Calculated properties

* beta-gallium oxide, O-site vacancy neighboring Ca substituting for Ga (VO–CaGa), CN(Ga site) = 4 O at 1.84 Å on average, CN(O site) = 3 Ga at 1.91 Å on average, total moment 2 μ_B in the +3 charge state and 1 μ_B in the +2 charge state: DD-r2SCAN E(3+/2+) - E_VBM 1.10 eV, E_CBM - E(3+/2+) 4.44 eV
* trigonal yttrium oxyfluoride, Ni substituting for Y (NiY): DFT-HSE06 (remark: less sure for a partly filled d or f shell; the host's gap may be too narrow; this method missed its lab check) E(0/1-) - E_VBM 2.01 eV, E_CBM - E(0/1-) 4.63 eV, E(1-/2-) - E_VBM 4.69 eV, E_CBM - E(1-/2-) 1.95 eV
* α-quartz silica (space group P3_221, trigonal), N substituting for O neighboring Mg substituting for Si (NO–MgSi), most favourable atomic arrangement for each defect charge: DFT-r2SCAN (remark: its two charges lie on unlike sites or axes; not checked against measurements) E(1+/0) - E_VBM 1.57 eV
* ordered Mg0.75Cd0.25Te (space group P-43m, cubic), O interstitial (O_i), alloy with ordered site occupancies: r2SCAN+rVV10 with HSE06 band edges (remark: a lower state may be missing; spin-orbit coupling matters here, and is left out; the host's gap may be too narrow) E(1+/0) - E_VBM 0.28 eV, E_CBM - E(1+/0) 2.48 eV, E(0/2-) - E_VBM 1.32 eV, E_CBM - E(0/2-) 1.43 eV
* Al7BN8 (space group Cm, monoclinic), Ru substituting for Al (RuAl), ordered compound, not a random alloy, Wyckoff site 4b, 4 × N at d_avg = 1.90 Å: r2SCAN with HSE06 band edges (remark: less sure for a partly filled d or f shell; the host's gap may be too narrow) E(1-/2-) - E_VBM 4.12 eV, E_CBM - E(1-/2-) 0.97 eV
* CaF2 (space group Fm-3m), Rh on Ca's site: DD-RSH-CAM (remark: less sure for a partly filled d or f shell; the host's gap may be too wide) E(2+/1+) - E_VBM 4.16 eV, E_CBM - E(2+/1+) 9.18 eV, E(1+/0) - E_VBM 5.46 eV, E_CBM - E(1+/0) 7.88 eV, E(0/1-) - E_VBM 9.16 eV, E_CBM - E(0/1-) 4.18 eV
* ordered Mg0.25Zn0.75Se (space group P-43m, cubic), Al substituting for Zn (AlZn), alloy with ordered site occupancies: DD-RSH-CAM + a hydrogenic model with r2SCAN's band mass (remark: this method missed its lab check) E(1+/0) - E_VBM 3.34 eV, E_CBM - E(1+/0) 0.03 eV
* HfZrO4 (space group P21), Zn on Hf's site, an ordered alloy: DFT-HSE06 (remark: the host's gap may be too narrow) E(2+/0) - E_VBM 1.13 eV, E_CBM - E(2+/0) 4.60 eV
* β-silicon nitride, O interstitial neighboring P substituting for Si (O_i–P_Si), spin magnetic moments of 1 and 0 μB in charge states -2 and -3, respectively, metastable in charge state -2: HISS (remark: it has rearranged away from the named sites; one charge is never the lowest (negative U); this method missed its lab check) E(2-/3-) - E_VBM 3.77 eV, E_CBM - E(2-/3-) 2.85 eV
* ceria (CeO2) (space group Fm-3m), copper atom occupying a cerium lattice site: DFT-HSE06 (remark: less sure for a partly filled d or f shell; r2SCAN misplaces the host's 4f levels; an unsure finite-size correction; the host's gap may be too narrow; this method missed its lab check) E(5+/4+) - E_VBM 1.09 eV, E_CBM - E(5+/4+) 2.53 eV
* free-standing monolayer 2H-MoTe2 with C replacing Te next to a vacancy of Te in the opposite Te plane: rev-vdW-DF2 (remark: such values missed their lab check) E(1-/2-) - E_VBM 1.77 eV, E_CBM - E(1-/2-) -0.66 eV, charge-state transition energy E(-1/-2) on the absolute vacuum scale -3.31 eV
* monoclinic HfO2 (space group P21/c), Nb on Hf's site next to Sc on Hf's site, in its lowest form at each charge: DFT-HSE06 (remark: not checked against measurements) E(0/1-) - E_VBM 4.00 eV, ∂(ε(0/-1) − E_VBM)/∂P 16 meV/GPa, d[E_C − ε(0/-1)]/dP -16 meV/GPa
* cubic indium phosphide (space group F-43m, cubic), Si substituting for In neighboring P on the In site (SiIn–PIn), most favourable atomic arrangement for each defect charge: DFT-HSE06 E(2+/1+) - E_VBM 0.47 eV, ∂(ε(+2/+1) − E_VBM)/∂P -6 meV/GPa, d[E_C − ε(+2/+1)]/dP 95 meV/GPa
* w-aluminum nitride, S substituting for N neighboring Li substituting for Al (SN–LiAl), most favourable atomic arrangement for each defect charge: DFT-r2SCAN (remark: not checked against measurements) E(0/1-) - E_VBM 0.85 eV, ∂(ε(0/-1) − E_VBM)/∂P -1 meV/GPa, d[E_C − ε(0/-1)]/dP 43 meV/GPa
* single interstitial Rh atom in a-GeSe, averaged over cells with only the lowest-energy site of each counted: HSE06 on r2SCAN geometries (remark: not checked against measurements; a learned potential made the glass) E(3+/1+) - E_VBM 0.32 eV, E(1+/0) - E_VBM 0.71 eV
* MgZnSe2 (space group P-4m2), interstitial As, an ordered alloy: DFT-HSE06 (remark: a lower state may be missing; the host's gap may be too narrow; this method missed its lab check) E(1+/0) - E_VBM 1.65 eV, E_CBM - E(1+/0) 1.29 eV, E(0/1-) - E_VBM 1.99 eV, E_CBM - E(0/1-) 0.95 eV
* Se-substitutional Al in freestanding ML InSe: DFT-HSE06 (remark: the same atoms are lower as another defect; such values missed their lab check) E(1+/0) - E_VBM 0.77 eV, E_CBM - E(1+/0) 1.50 eV, charge-state transition energy E(+1/0) on the absolute vacuum scale -5.67 eV
* c-indium oxide, Re substituting for In (ReIn), In site with O coordination number 6 and average bond distance 2.19 Å, supercell moment 0 μB for charge +4, 1 μB for charge +3: HISS (remark: this method missed its lab check) E(4+/3+) - E_VBM 0.89 eV, E_CBM - E(4+/3+) 2.66 eV
* interstitial B inside the layer in free-standing monolayer 1T-PtSe2: DFT-HSE06 (remark: such values missed their lab check) E(1+/0) - E_VBM 0.38 eV, E_CBM - E(1+/0) 1.59 eV, charge-state transition energy E(+1/0) on the absolute vacuum scale -5.75 eV, E(0/1-) - E_VBM 1.47 eV, E_CBM - E(0/1-) 0.51 eV, charge-state transition energy E(0/-1) on the absolute vacuum scale -4.66 eV
* an extra Mg atom in amorphous SiOCN with 11% H, mean over cells' lowest sites: DD-PBE0 on r2SCAN geometries (remark: not checked against measurements; the glass is a bond-switching model) E(2+/0) - E_VBM 3.60 eV
* diamond-cubic germanium (space group Fd-3m, cubic), Ag substitutional (AgGe), most favourable atomic arrangement for each defect charge: DFT-r2SCAN (remark: the spin is unsure; one charge would lose its carrier to a band) E(1+/0) - E_VBM -0.07 eV, ∂(ε(+1/0) − E_VBM)/∂P 3 meV/GPa, d[E_C − ε(+1/0)]/dP 43 meV/GPa [experiment: Ge (Fd-3m): defect level above the valence band 0.035 eV (for Ag, donor, substitutional, DLTS)]
* baddeleyite (zirconia), W substituting for Zr (WZr): r2SCAN with HSE06 band edges (remark: spin-orbit coupling matters here, and is left out; less sure for a partly filled d or f shell; a charge may not be stable; an unsure finite-size correction; the host's gap may be too narrow) E(3-/4-) - E_VBM 5.21 eV, E_CBM - E(3-/4-) 0.00 eV
* cubic Y2O3 (space group Ia-3), interstitial H, net spin 0 μB at charge +1 and 1 μB at charge 0: DFT-HSE06 (remark: one charge is never the lowest (negative U)) E(1+/0) - E_VBM 5.10 eV, E_CBM - E(1+/0) 0.56 eV
* cubic SrTiO3 (space group Pm-3m), Ag on Sr's site: DFT-HSE06 (remark: less sure for a partly filled d or f shell; the host's gap is unsure) E(3+/1-) - E_VBM 0.65 eV, E_CBM - E(3+/1-) 2.68 eV
* 4H-silicon carbide, Fe substituting for Si (FeSi), at a hexagonal (h) Si lattice site, total spin moment 4 μB in the 0 charge state and 5 μB in the -1 charge state: DFT-HSE06 E(0/1-) - E_VBM 0.89 eV, E_CBM - E(0/1-) 2.26 eV
* cubic cadmium sulfide (space group F-43m, cubic), Pb substituting for Cd (PbCd): G₀W₀@r2SCAN + r2SCAN relaxation energies (remark: spin-orbit coupling matters here, and is left out; not converged with the cell's size; not checked against measurements) E(2+/1+) - E_VBM 0.57 eV, E(1+/0) - E_VBM 1.04 eV
* wurtzite beryllium oxide, Ar interstitial (Ar_i): G₀W₀@r2SCAN + r2SCAN relaxation energies (remark: the carriers may be the host's own; a lower state may be missing; an unsure finite-size correction; the host's gap may be too narrow; the carriers probably lie mostly on the host's atoms; the guest may have taken a host atom's site; not converged with the cell's size; not checked against measurements) E(2+/0) - E_VBM 3.90 eV
* wurtzite gallium nitride, S substituting for N neighboring F substituting for N (SN–FN), most favourable atomic arrangement for each defect charge: DFT-HSE06 (remark: the pair may not be bound; its two charges lie on unlike sites or axes; not checked against measurements) E(3+/1+) - E_VBM 1.85 eV, ∂(ε(+3/+1) − E_VBM)/∂P -7 meV/GPa, d[E_C − ε(+3/+1)]/dP 45 meV/GPa
* Ga3AlP4 (space group P-43m), Fe on Ga's site, an ordered alloy: r2SCAN with HSE06 band edges (remark: less sure for a partly filled d or f shell; this method missed its lab check) E(0/1-) - E_VBM 1.06 eV, E_CBM - E(0/1-) 1.23 eV
* 3R-MoS2 (space group R3m), La on Mo's site: DFT-HSE06 (remark: the carriers may be the host's own; may be too deep; less sure for a partly filled d or f shell; a lower state may be missing; not checked against measurements) E(0/1-) - E_VBM 0.10 eV
* Ti_ad on free-standing ML 2H-WSe2 at 2% tensile biaxial strain: dielectric-dependent range-separated hybrid r2SCAN (remark: such values missed their lab check) E(2+/1+) - E_VBM 0.29 eV, E_CBM - E(2+/1+) 2.00 eV, charge-state transition energy E(+2/+1) on the absolute vacuum scale -5.56 eV, E(1+/0) - E_VBM 0.60 eV, E_CBM - E(1+/0) 1.69 eV, charge-state transition energy E(+1/0) on the absolute vacuum scale -5.25 eV
* ferroelectric lithium tantalate (space group R3c, rhombohedral), Fe substituting for Li (FeLi): DD-RSH-CAM (remark: less sure for a partly filled d or f shell; a charge may not be stable; this method missed its lab check) E(0/1-) - E_VBM 6.19 eV, E_CBM - E(0/1-) 0.36 eV